r²SCAN run on CaCoCrVSe₆ in C2 finished: enthalpy of formation = -0.94 eV atom⁻¹
r2SCAN+rVV10 run on AuSbS₃ in Pbcm finished: enthalpy of formation = -0.18 eV atom⁻¹
r2SCAN+U run on Ba₂Mn(OH)₆ in P2₁/c finished: enthalpy of formation = -1.84 eV atom⁻¹
r²SCAN run on Sc2ZrTaN5 in C2/m, no spin finished: enthalpy of formation = -1.76 eV atom⁻¹
r2SCAN+rVV10 run on HgZnAs₄ in F222 finished: enthalpy of formation = -0.04 eV atom⁻¹
r²SCAN run on CaLa₂IrO₆ in P1̄ finished: enthalpy of formation = -2.79 eV atom⁻¹
r²SCAN run on FeGaAl in Cm finished: enthalpy of formation = -0.08 eV atom⁻¹
r2SCAN+rVV10 run on Sc₃TiMnP₅ in R3̄m finished: enthalpy of formation = -1.38 eV atom⁻¹
r²SCAN run on Zr₂Co₂In in P4/mbm finished: enthalpy of formation = -0.35 eV atom⁻¹
r²SCAN run on half-Heusler titanium nickel tin finished: enthalpy of formation = -0.58 eV atom⁻¹
r²SCAN run on scandium(III) sulfide in R3̄c finished: enthalpy of formation = -2.16 eV atom⁻¹; vs observed: Sc2S3 (Fddd): formation enthalpy = -1171.5 kJ/mol (298 K)
r²SCAN run on Ta2VN5 in P21/m finished: enthalpy of formation = -1.08 eV atom⁻¹